Simulation summary

crystal  system  method  remark  result
SiH3N(CH3)2* → SiH2N(CH3)2* + H* on the Si-terminated TaSi2(10-12) surface  -  optB88-vdW//rev-vdW-DF2  the same calculation in rev-vdW-DF2 missed its lab check  activation energy from the adsorbed reactant 0.12 eV; saddle-point energy with respect to the gaseous reactant -1.36 eV
cyclo[CH(SiH)CHCHCHCH]* -> (Cp)* + SiH* on Ni/Si-terminated NiSi(111)  -  RPBE//rev-vdW-DF2  -  activation energy from the adsorbed reactant 0.32 eV
MoO(OH)* → MoO2* + H* on the Si-terminated Mo5Si3(110) surface  -  r2SCAN+rVV10//rev-vdW-DF2  the same calculation in rev-vdW-DF2 missed its lab check  activation energy from the adsorbed reactant 1.13 eV
the reaction cyclo[CH(SiH2)CHCHCHCH]* → cyclo[CH(SiH)CHCHCHCH]* + H* on Si-terminated CoSi2(111)  -  rev-vdW-DF2  this method missed its lab check  activation energy from the adsorbed reactant 0.21 eV
the reaction CH3CH2CH2* → CH3CH2CH* + H* on Si-terminated tetragonal MoSi2(112)  -  RPBE//rev-vdW-DF2  the barrier may be too low, as DFT didn't follow the whole path  activation energy from the adsorbed reactant 1.62 eV
the reaction CH3NCH* → CH3NC* + H* on Si/Ti-terminated C54-TiSi2(131) (axes a < b < c)  -  optB88-vdW//rev-vdW-DF2  the same calculation in rev-vdW-DF2 missed its lab check  activation energy from the adsorbed reactant 0.80 eV
the reaction CH3CH(CH3)NCH2* → CH3CH(CH3)NCH* + H* on Ni(111)  -  RPBE//rev-vdW-DF2  -  activation energy from the adsorbed reactant 0.27 eV; saddle-point energy with respect to the gaseous reactant 0.16 eV
reaction CpH* → (Cp)* + H* on Si-terminated MnP-type RhSi(011) (axes b < a < c)  -  RPBE//rev-vdW-DF2  -  activation energy from the adsorbed reactant 1.18 eV; saddle-point energy with respect to the gaseous reactant 0.54 eV
the reaction SiBrI3* → SiBrI2* + I* on Si-terminated Mo3Si(110)  -  RPBE//rev-vdW-DF2  the barrier may be too low, as DFT didn't follow the whole path; it probably has a faster way to split  activation energy from the adsorbed reactant 0.21 eV; saddle-point energy with respect to the gaseous reactant -0.67 eV
the reaction Al(CH3)2Br* → Al(CH3)Br* + CH3* on Al-terminated γ-TiAl(110)  -  r2SCAN+rVV10//rev-vdW-DF2  the same calculation in rev-vdW-DF2 missed its lab check; the saddle has no imaginary mode on a rigid slab; the slab's lower magnetic state isn't used; the top lies below the separated reactants or products  activation energy from the adsorbed reactant 0.01 eV; saddle-point energy with respect to the gaseous reactant -1.50 eV
reaction Rh(C2H4)2(Cp)* → Rh(cyclo[CCHCHCHCH])(C2H4)2* + H* on Rh(111) precovered with 10.2 O per nm²  surface cell area 1.57 nm²  optB88-vdW//rev-vdW-DF2  the same calculation in rev-vdW-DF2 missed its lab check on clean surfaces' barriers; includes a transfer of charge that depends on the cell, and is probably overstated  activation energy from the adsorbed reactant 0.74 eV
the reaction AlHCl2* → AlHCl* + Cl* on Al-terminated RuAl(100)  -  r2SCAN+rVV10//rev-vdW-DF2  the same calculation in rev-vdW-DF2 missed its lab check  activation energy from the adsorbed reactant 0.92 eV; saddle-point energy with respect to the gaseous reactant -1.82 eV
the reaction CHOH* → HCO* + H* on Mo/N-terminated β-Mo2N(001)  -  optB88-vdW//rev-vdW-DF2  the same calculation in rev-vdW-DF2 missed its lab check; the program warned about an electronic state  activation energy from the adsorbed reactant 0.64 eV
surface reaction Al(CH3)Cl_ads → Al(CH3)_ads + Cl_ads on RhAl(110), Al/Rh termination  -  RPBE//rev-vdW-DF2  -  activation energy from the adsorbed reactant 0.14 eV
the reaction CF3C(O)CC(O)CF(O)O* → CF3C(O)CCO* + OCFO* on Cu(111)  -  RPBE//rev-vdW-DF2  -  activation energy from the adsorbed reactant 0.33 eV
reaction AlCpI* → AlI* + (Cp)* on Al/Sc-terminated Al3Sc(111)  -  rev-vdW-DF2  this method missed its lab check  activation energy from the adsorbed reactant 0.29 eV
the reaction Al(CH3CH(CH2)CH3)3Cl* → Al(CH3CH(CH2)CH3)3* + Cl* on Al/Ni-terminated NiAl(110)  -  rev-vdW-DF2  this method missed its lab check  activation energy from the adsorbed reactant 0.47 eV
elementary step CH3CH2CH3* + * → CH3CH2CH2* + H* on Ru(0001)  -  rev-vdW-DF2  this method missed its lab check  activation energy from the adsorbed reactant 0.65 eV; saddle-point energy with respect to the gaseous reactant 0.24 eV
surface reaction SiHN(CH3)2_ads → N(CH3)2_ads + SiH_ads at the Co/Si-terminated (100) surface of CoSi  -  optB88-vdW//rev-vdW-DF2  the same calculation in rev-vdW-DF2 missed its lab check  activation energy from the adsorbed reactant 0.92 eV
elementary step CH3C(O)CC(CH3)O* + * → CH3C(O)CC(CH2)O* + H* on Mo(110)  -  r2SCAN+rVV10//rev-vdW-DF2  the same calculation in rev-vdW-DF2 missed its lab check  activation energy from the adsorbed reactant 0.61 eV
TaF2* → TaF* + F* on the Al-terminated Al3Ta(110) surface  -  optB88-vdW//rev-vdW-DF2  the same calculation in rev-vdW-DF2 missed its lab check; DFT didn't follow the whole path  activation energy from the adsorbed reactant 0.61 eV
the reaction Al(C2H5)I* → AlI* + C2H5* on Al-terminated Al3Ti(110)  -  RPBE//rev-vdW-DF2  -  activation energy from the adsorbed reactant 0.50 eV
reaction (Cp)* → cyclo[CCHCHCHCH]* + H* on Al-terminated θ-CuAl2(001)  -  RPBE//rev-vdW-DF2  a much lower path may exist  activation energy from the adsorbed reactant 1.53 eV
the reaction Hf(NH3)Cl4* → Hf(NH2)Cl4* + H* on Hf/N-terminated HfN(100)  -  rev-vdW-DF2  this method missed its lab check; the program warned about an electronic state; a much lower path may exist  activation energy from the adsorbed reactant 1.67 eV